First-principles data

r²SCAN with HSE06 band edges run on TiC contact to In2AsP(110) (remark: this method failed a lab check: a barrier's change between two contacts on one III–V crystal; this method failed a lab check: a barrier's change between two nitrides or other such compounds on Si or Ge) finished: Schottky barrier to the conduction band = -0.26 eV, Schottky barrier to the valence band = 1.01 eV
r²SCAN+rVV10 run on Pn-3m Cu2O(111) on 6H SiC(0001)B finished: work of separation per unit area = 4.41 J/m², shortest interatomic distance across the interface = 1.87 Å, interface dipole Δ = -1.57 eV
r²SCAN+rVV10 with HSE06 band edges run on Pnma CuSbS2(100)/R-3 SbI3(10-11) heterojunction finished: VBO (film relative to the substrate) = 0.78 eV, CBO (film relative to the substrate) = 0.23 eV
DFT-r2SCAN run on Sc5Si3 contact to Si(001), with interfacial Ga finished: interface energy = 0.74 J/m²
r²SCAN+rVV10 run on P6_3/mmc GaSe(0001) with a Pmn2_1 Cu2CdSiS4(010) overlayer finished: work of separation per unit area = 0.28 J/m², shortest interatomic distance across the interface = 3.24 Å, interface dipole Δ = 0.23 eV
r²SCAN+rVV10 run on I23 Bi12GeO20(110) with a P-4m2 AlGaAs2(112) [zincblende (110)] overlayer finished: work of separation per unit area = 0.77 J/m², shortest interatomic distance across the interface = 1.74 Å, interface dipole Δ = 0.81 eV
r²SCAN+rVV10 with HSE06 band edges run on Pmc21 InGaN2(010) [wurtzite (10-10)] on Pna21 MgGeN2(010) finished: VBO (film relative to the substrate) = 0.06 eV, CBO (film relative to the substrate) = -2.51 eV
r²SCAN+rVV10 run on P2_1 Te2O5(001) with a Pnma Pd3B(010) overlayer (remark: this method failed a lab check: work of separation) finished: work of separation per unit area = 1.02 J/m²
HSE06 + spin-orbit coupling run on In0.5Al0.5As0.4375Sb0.5625/InP0.75Sb0.25 heterostructure, pseudomorphic on GaSb(001) finished: CBO (second layer relative to the first layer) = -0.517 eV, VBO (first layer relative to the second layer) = 0.135 eV, calculated bandgap of the first layer = 1.003 eV, calculated bandgap of the second layer = 0.622 eV
a dielectric-dependent hybrid + spin-orbit coupling run on SrZr0.25Sn0.75O3/Ba0.5Sr0.5ZrO3 heterostructure, pseudomorphic on SrZr0.25Sn0.75O3(001) (remark: this method failed a lab check: barrier for electrons) finished: CBO (second layer relative to the first layer) = 0.420 eV
r²SCAN+rVV10 run on R-3m GaGeTe(0001) with a R-3m GeSb2Te4(0001) overlayer finished: work of separation per unit area = 0.28 J/m², shortest interatomic distance across the interface = 4.12 Å, interface dipole Δ = -0.02 eV
r²SCAN+rVV10 with HSE06 band edges run on P-4m2 HgCdTe2(100) [zincblende (110)]/R3m BaTiO3(11-20) heterojunction finished: VBO (film relative to the substrate) = 2.74 eV, CBO (film relative to the substrate) = -0.50 eV